Calculated properties

formula & symmetry & system & theory & remark & result \\
\hline
carbon-bridged OSG (SiCOH) with bridging CH$_2$:O = 1:3 (model Si$_{32}$C$_{16}$O$_{48}$H$_{32}$) & - & reaction Si-C + H2S → Si-SH + H-C of one molecule with one Si-C bond, at one 1.85 Å bond picked for a low transition state, with the attacked Si bonded to 2 O and 2 C, and the leaving C to 2 H and 2 Si at angles of 106°, 111° and 114° to the bond, in the product & r2SCAN+rVV10 & the glass is a bond-switching model & net atomic charge on the attacked Si (Bader) 3.01 e; Bader charge q(C) of the leaving atom -0.84 e; Bader charge q of the S from the incoming molecule -0.69 e; Bader charge on the transferred H atom 0.05 e \\
the reaction Ni(CH2CHCH2)(Cp)* → Ni(cyclo[CCHCHCHCH])(CH2CHCH2)* + H* on Al/Ni-terminated NiAl(110) precovered with 12.8 Al per nm² & - & 0.94 nm² cell & RPBE//rev-vdW-DF2 & the surface itself rearranges; an adsorbate's ring lies on the surface, and has nearly left its metal; an adsorbed state may be short-lived; a lower path, on which other bonds change too, may exist & transition-state energy relative to the separately adsorbed products 2.16 eV \\
zinc blende GaN with Li on 2.08% of the cation sites and Ti on 4.17% of the cation sites & - & stress-free, one quasi-random Ga45Ti2LiN48 cell & HSE06 on r2SCAN+rVV10 geometries & this method missed its lab check & computed E$_g$ (counting any defect levels) 2.75 eV \\
NiCl$_2$ on the Si-terminated (111) surface of NiSi$_2$ precovered with 6.1 I/nm² & - & 1.15 nm² cell & rev-vdW-DF2 & this method missed its lab check on clean surfaces; a bond is so stretched that an adsorbate may be little more than its pieces; it may split as it lands & change in adsorbate binding energy from the clean surface (positive = weakened, negative = strengthened) 0.24 eV \\
wurtzite ZnO & P63mc & Cu on Zn's site next to Si on Zn's site, charge +1, C1 symmetry, local vibrational mode: the 3rd highest of 6 & RPBE at r2SCAN's lattice & its lab check passed, but had no case like this & harmonic vibrational frequency 803 cm-1 \\
transition state of the gas-phase ligand exchange SiH2(CH3)(N(CH3)2) + Al(CH3)3 → SiH(CH3)2(N(CH3)2) + AlH(CH3)2 & - & singlet path & ωB97X-D3(BJ) & - & Si···H separation in the bond undergoing cleavage 1.65 Å; Si-H Mayer bond order (breaking bond) 0.42; Al···C separation in the bond undergoing cleavage 2.06 Å; Al-C Mayer bond order (breaking bond) 0.69; interatomic distance R(Si-C) of the incipient bond 2.34 Å; Mayer bond order (MBO) of the Si–C bond being formed 0.46 \\
MgZnO2 (Pmc21) with In on 6.25% of the Zn sites (1.3×10²¹ cm⁻³) & - & ordered alloy, periodic array of neutral dopants, at the undoped r2SCAN lattice, no spin-orbit coupling & HSE06 on r2SCAN geometries & this method missed its lab check & optical mass for E ∥ a in the rigid-band model of the undoped crystal at matched electron density 0.480 m₀; m*$_{opt}$ along b (rigid-band model of the undoped host at the same electron density) 0.496 m₀; electron optical mass parallel to c for the rigid-band host at equal carrier concentration 0.488 m₀ \\
SF$_6$ adsorbate on a hydroxylated In$_2$O$_3$(111) surface (bixbyite structure) with a bridging OH coverage of 3.4 per nm² & - & coverage 0.56 per nm², intact & ωB97M-V//r2SCAN+rVV10 & not checked against measurements & energy of adsorption, negative when adsorption is favorable -0.40 eV \\